Computed values

Q: What does r²SCAN+rVV10 give for the Mo(110)/P21/c-Hf$_{0.5}$Zr$_{0.5}$O$_{2}$(001)/Mo(110) heterostructure in short circuit (8 cation planes thick, ordered alloy, clamped to the polar phase's lattice, twofold axis a along the polar phase's long axis, bcc Mo strained to fit the film, abrupt single-domain model, at the wider of its two interfaces) (remark: not checked against measurements)?
A: The out-of-plane separation Δz between the film's outermost cations and the electrode's terminating plane is 2.76 angstrom, the vertical buckling in the electrode's terminating layer at the interface is 0.30 angstrom, the Bader charge per unit area of the electrode half nearer the interface is 1.46 e/nm², the mean QTAIM charge of the outermost O atoms in the film is -1.27 e and the maximum O–cation rumpling at the film's termination (positive for O outward) is 1.27 angstrom.